Computed values

Formula & Symmetry & Method & Result \\
\hline
Si2O3ClF & #143 & r2SCAN & high-frequency dielectric constant 2.06 \\
carobbiite (KF) & - & HSE06 & net magnetic moment μ 0.00 μ_B/atom \\
Ba2ZnGeSb & #57 & r²SCAN+rVV10 & density 5.32 g/cm3; formation energy ΔEcp relative to the most competing phases 124 meV atom⁻¹; E_coh 3.36 eV atom⁻¹; DOS at the Fermi level 0.53 per eV per atom \\
Rb2TlScBr6 & #225 & G0W0 from r²SCAN (with r²SCAN's spin-orbit coupling added) & computed lowest direct energy gap at the G0W0 level including spin–orbit interaction 5.24 eV; computed ΔEg (direct minus fundamental, SOC-corrected G0W0) 0.00 eV \\
RbAgCl2 & #205 & r2SCAN & bulk modulus 10 GPa \\
HfMnCo2H & #131 & r2SCAN & formation energy from the elements -0.29 eV atom⁻¹ \\
WF3 & Im-3 & r²SCAN+U & net magnetic moment μ 0.00 μ_B/atom \\
Pa2W2O11 & #35 & r2SCAN & density 4.77 g/cm3; E_coh 6.89 eV atom⁻¹ \\